| Crystal | Symmetry | Theory | Result |
|---|---|---|---|
| strontium nickel arsenide (Sr4Ni3As) | Pmm2 | r2SCAN meta-GGA | mass per unit volume 4.732 g/cm3; average nearest-neighbor distance ⟨dNN⟩ 2.676 Å; unit cell dimension a 4.272 Å; length of lattice vector b 4.543 Å; unit cell dimension c 10.88 Å; average As-site bond length (2 nearest neighbors) 2.345 Å |
| HfWMn4 intermetallic | P-3m1 | r2SCAN meta-GGA | mass per unit volume 12.50 g/cm3; average nearest-neighbor distance ⟨dNN⟩ 2.476 Å; unit cell dimension a 4.757 Å; unit cell dimension c 7.893 Å; average Hf-site bond length (16 nearest neighbors) 2.860 Å |
| C7H8N4O | P21 | r2SCAN+D3(BJ) | mass per unit volume 1.487 g/cm3; average nearest-neighbor distance ⟨dNN⟩ 1.161 Å; length of lattice vector b 5.075 Å; unit cell dimension c 17.09 Å; d_avg (O site to first-shell neighbours) 1.240 Å |
| Pd3ZrSSe4 | P3m1 | r2SCAN+rVV10 | mass per unit volume 7.186 g/cm3; average nearest-neighbor distance ⟨dNN⟩ 2.523 Å; unit cell dimension a 3.754 Å; unit cell dimension c 14.36 Å; average Zr-site bond length (3 nearest neighbors) 2.567 Å |
| Pb2Hf2ZrO8 | C2/m | r2SCAN meta-GGA | mass per unit volume 7.995 g/cm3; average nearest-neighbor distance ⟨dNN⟩ 2.115 Å; unit cell dimension a 12.38 Å; length of lattice vector b 6.407 Å; unit cell dimension c 5.530 Å; angle β between the conventional lattice vectors a and c 110.2 degrees |
| Ga2SSe2 | P-3m1 | r2SCAN+D3(BJ) | mass per unit volume 5.185 g/cm3; average nearest-neighbor distance ⟨dNN⟩ 2.496 Å; unit cell dimension a 3.645 Å; average Ga-site bond length (6 nearest neighbors) 2.569 Å |
| scandium palladium silicide (ScPd6Si2) | P-62m | r2SCAN meta-GGA | mass per unit volume 9.175 g/cm3; average nearest-neighbor distance ⟨dNN⟩ 2.532 Å; unit cell dimension a 7.109 Å; unit cell dimension c 3.059 Å; average Si-site bond length (11 nearest neighbors) 2.712 Å |
| Pb4SSe3 | Cmmm | r2SCAN meta-GGA | mass per unit volume 7.927 g/cm3; average nearest-neighbor distance ⟨dNN⟩ 3.044 Å; unit cell dimension a 8.658 Å; length of lattice vector b 12.26 Å; unit cell dimension c 4.332 Å; average Pb-site bond length (6 nearest neighbors) 3.064 Å |